compound	system	method	remark	C_Q(²H) [MHz]	asymmetry parameter of the nuclear quadrupole interaction
amorphous In-Ga-Zn-O (In:Ga:Zn = 2:1:3)	H atom (neighbours Zn at 1.54 Å (which has 3 O), In at 2.20 Å (5 O); nearest O at 2.34 and 2.42 Å) at an O vacancy holding one H (charge -1; as H on metal; the missing O was bonded to 1 In, 2 Ga and 1 Zn; nearest metals Ga at 1.3 Å, In at 1.7 Å, Zn at 2.7 Å, Ga at 3.1 Å and Zn at 3.3 Å)	LAK on r²SCAN geometries	such values missed their lab check, which had only other elements; a learned potential made the glass; metals trap two of the electrons, and in HSE06 such forms are almost never as stable as charge +1	0.070	0.24
underdense amorphous InGaZnO4 of density 4.75 g/cm³	H atom (neighbours Zn at 1.82 Å (which has 3 O), In at 1.88 Å (5 O); nearest O at 2.66 and 2.69 Å) at an O vacancy holding two H (charge 0; as two H on metals; the missing O was bonded to 1 In and 3 Zn; nearest metals Zn at 1.9 Å, In at 2.0 Å, Zn at 2.1 Å, Zn at 2.9 Å and Zn at 3.1 Å)	r²SCAN	such values missed their lab check, which had only other elements; a learned potential made the glass	0.058	0.18
amorphous ternary oxide containing indium and zinc in a mole ratio of 1 to 3	H atom (neighbours In at 1.73 Å (which has 5 O), Zn at 1.73 Å (3 O); nearest O at 2.23 and 2.53 Å) at an O vacancy holding one H (charge -1; as H on metal; the missing O was bonded to 3 In and 1 Zn; nearest metals In at 1.7 Å, Zn at 2.0 Å, Zn at 2.2 Å, Zn at 2.7 Å and Zn at 3.0 Å)	r²SCAN	such values missed their lab check, which had only other elements; a learned potential made the glass; it may ionize in a larger cell; metals trap two of the electrons, and in HSE06 such forms are almost never as stable as charge +1	0.082	0.19
amorphous In-Ga-Zn oxide (In:Ga:Zn = 1:4:1)	H atom (neighbours Ga at 1.56 Å (which has 4 O); nearest O at 2.51 and 2.62 Å) at interstitial H (charge -1; as H on metal; nearest metals Ga at 1.6 Å, Zn at 2.5 Å, Ga at 2.7 Å, In at 2.9 Å and In at 3.3 Å)	r²SCAN	such values missed their lab check, which had only other elements; a learned potential made the glass; usually not the lowest form at this charge	0.074	0.07
amorphous In-Ga-Zn-O (In:Ga:Zn = 5:1:3)	H atom (of a hydroxyl; nearest O at 0.966 and 2.44 Å; its O has In at 2.19 Å (which has 6 O), In at 2.21 Å (6 O), In at 2.44 Å (6 O)) at interstitial H (charge +1; as a hydroxyl; nearest metals Zn at 2.3 Å, In at 2.6 Å, In at 2.7 Å, In at 2.7 Å and Zn at 3.0 Å)	LAK on r²SCAN geometries	such values missed their lab check, which had only other elements; a learned potential made the glass	0.302	0.04
amorphous In-Ga-Zn-O (In:Ga:Zn = 4:2:3)	H atom (neighbours In at 1.79 Å (which has 5 O), In at 2.13 Å (3 O), In at 2.30 Å (6 O); nearest O at 2.56 and 2.64 Å) at an O vacancy holding one H (charge -1; as H on metal; the missing O was bonded to 3 In; nearest metals In at 1.7 Å, In at 2.1 Å, In at 2.3 Å, Ga at 3.0 Å and Zn at 3.1 Å)	r²SCAN	such values missed their lab check, which had only other elements; a learned potential made the glass; it may ionize in a larger cell; metals trap two of the electrons, and in HSE06 such forms are almost never as stable as charge +1	0.056	0.35
amorphous ternary oxide containing gallium and zinc in a mole ratio of 5 to 1	H atom (neighbours Ga at 1.56 Å (which has 3 O), Ga at 1.84 Å (3 O); nearest O at 2.49 and 2.69 Å) at an O vacancy holding two H (charge +2; as one H on metal and a hydroxyl; the missing O was bonded to 3 Ga; nearest metals Ga at 1.8 Å, Ga at 1.9 Å, Ga at 2.2 Å, Ga at 3.4 Å and Ga at 3.7 Å)	r²SCAN	such values missed their lab check, which had only other elements; a learned potential made the glass	0.103	0.04
amorphous In-Ga-Zn-O (In:Ga:Zn = 5:1:6)	H atom (neighbours Ga at 1.67 Å (which has 3 O), In at 1.87 Å (4 O); nearest O at 2.72 and 2.73 Å) at an O vacancy holding two H (charge +2; as one H on metal and a hydroxyl; the missing O was bonded to 2 In and 1 Ga; nearest metals Ga at 1.7 Å, In at 2.1 Å, Zn at 3.2 Å, In at 3.3 Å and Zn at 3.4 Å)	r²SCAN	such values missed their lab check, which had only other elements; a learned potential made the glass	0.070	0.33
amorphous ternary oxide containing indium and zinc in a mole ratio of 1 to 1	H atom (of a hydroxyl; nearest O at 0.971 and 2.27 Å; its O has In at 2.24 Å (which has 5 O), In at 2.31 Å (5 O), In at 2.52 Å (6 O)) at interstitial H (charge -1; as a hydroxyl; nearest metals In at 2.7 Å, In at 2.7 Å, In at 2.9 Å, In at 3.1 Å and Zn at 3.1 Å)	LAK on r²SCAN geometries	such values missed their lab check, which had only other elements; a learned potential made the glass; it may ionize in a larger cell; metals trap two of the electrons, and in HSE06 such forms are almost never as stable as charge +1; includes a lasting rearrangement of the glass	0.288	0.04
amorphous In-Ga-Zn oxide (In:Ga:Zn = 3:1:1)	H atom (neighbours In at 1.82 Å (which has 4 O), In at 1.99 Å (5 O); nearest O at 2.92 and 2.93 Å) at an O vacancy holding two H (charge +2; as one H on metal and a hydroxyl; the missing O was bonded to 3 In; nearest metals In at 1.8 Å, In at 2.5 Å, In at 2.7 Å, Zn at 3.3 Å and In at 3.5 Å)	r²SCAN	such values missed their lab check, which had only other elements; a learned potential made the glass	0.059	0.23
amorphous In-Ga-Zn-O (In:Ga:Zn = 4:1:1)	H atom (neighbours In at 1.79 Å (which has 4 O), In at 2.39 Å (5 O); nearest O at 2.62 and 2.63 Å) at an O vacancy holding one H (charge +1; as H on metal; the missing O was bonded to 4 In; nearest metals In at 2.0 Å, In at 2.3 Å, In at 2.6 Å, In at 2.6 Å and In at 3.5 Å)	LAK on r²SCAN geometries	such values missed their lab check, which had only other elements; a learned potential made the glass	0.056	0.10
amorphous In-Ga-Zn-O (In:Ga:Zn = 10:1:1)	H atom (neighbours In at 1.83 Å (which has 4 O), In at 1.94 Å (4 O); nearest O at 2.66 and 2.75 Å) at an O vacancy holding one H (charge +1; as H on metal; the missing O was bonded to 3 In; nearest metals In at 2.0 Å, In at 2.3 Å, In at 2.4 Å, In at 3.1 Å and In at 3.6 Å)	LAK on r²SCAN geometries	such values missed their lab check, which had only other elements; a learned potential made the glass	0.066	0.30
a-Ga2O3	H atom (neighbours Ga at 1.54 Å (which has 4 O); nearest O at 2.45 and 2.71 Å) at an O vacancy holding one H (charge -1; as H on metal; the missing O was bonded to 3 Ga; nearest metals Ga at 1.7 Å, Ga at 1.9 Å, Ga at 2.3 Å, Ga at 3.4 Å and Ga at 3.6 Å)	r²SCAN	such values missed their lab check, which had only other elements; a learned potential made the glass; metals trap two of the electrons, and in HSE06 such forms are almost never as stable as charge +1	0.075	0.12
amorphous In-Ga-Zn-O (In:Ga:Zn = 1:3:2)	H atom (of a hydroxyl; nearest O at 0.988 and 1.78 Å; its O has Ga at 1.95 Å (which has 3 O), In at 2.15 Å (6 O)) at interstitial H (charge -1; as a hydroxyl; nearest metals Ga at 2.4 Å, In at 2.7 Å, In at 2.8 Å, Ga at 3.1 Å and Zn at 3.4 Å)	r²SCAN	such values missed their lab check, which had only other elements; a learned potential made the glass; metals trap two of the electrons, and in HSE06 such forms are almost never as stable as charge +1	0.225	0.06
amorphous In-Ga-Zn oxide (In:Ga:Zn = 1:1:2)	H atom (neighbours In at 1.73 Å (which has 4 O), Zn at 1.88 Å (3 O); nearest O at 2.44 and 2.50 Å) at an O vacancy holding two H (charge 0; as two H on metals; the missing O was bonded to 1 In and 3 Zn; nearest metals Zn at 1.8 Å, In at 2.1 Å, Zn at 2.1 Å, Zn at 2.6 Å and Zn at 3.5 Å)	HSE06 on r²SCAN geometries	such values missed their lab check, which had only other elements; a learned potential made the glass	0.061	0.36
amorphous ternary oxide containing indium and gallium in a mole ratio of 3 to 1	H atom (neighbours In at 1.84 Å (which has 6 O), In at 2.00 Å (5 O); nearest O at 2.33 and 2.49 Å) at interstitial H (charge -1; as H on metal; nearest metals In at 1.8 Å, In at 2.0 Å, Ga at 2.8 Å, In at 3.0 Å and Ga at 3.7 Å)	HSE06 on r²SCAN geometries	such values missed their lab check, which had only other elements; a learned potential made the glass; usually not the lowest form at this charge	0.049	0.46